Calculated properties

Q: What does the study of adsorption in HSE06 (starting from r2SCAN's structures) give for the tetragonal NiCuZn2(102) surface (space group P4/mmm)?
A: The adsorption energy of H by HSE06 is -0.56 eV, the adsorption energy of CH3 by HSE06 is 1.05 eV and the adsorption energy of H less that of CH3 by HSE06 is -1.60 eV.

Task: estimate the r2SCAN+rVV10 result for NiInTe4 (space group P2/m).
Answer: exfoliation energy 33.8 meV/Å² and exfoliation energy without the dispersion term 16.8 meV/Å²